DFT results

Cu in Fm-3m, cubic, Mn-Ti pair (Mn on Cu's site and Ti on Cu's site), AFM pair configuration, d = 2.67 Å vs 2.53 Å on the ideal lattice, 4 host neighbors in common, 108-site cell by r2SCAN → magnetic moment on the Mn atom 3.78 μ_B, magnetic moment on the Ti atom 0.47 μ_B
V2AlC in P63/mmc, Mn on C's site by r2SCAN → magnetic moment on the Mn atom 0 μ_B, defect relaxation volume 12.8 Å3, nearest Mn–V separation 2.05 angstrom
Ti2CN in I41/amd, tetragonal, vacancy-mediated Mn diffusion, ordered alloy, substitutional on the Ti site, paired with a Ti vacancy by PBEsol on r²SCAN geometries → magnetic moment of Mn at the transition state 1.46 μ_B
ZrC in Fm-3m, cubic, Mn hopping between interstitial positions by RPBE on r²SCAN geometries → magnetic moment of Mn at the transition state 0.44 μ_B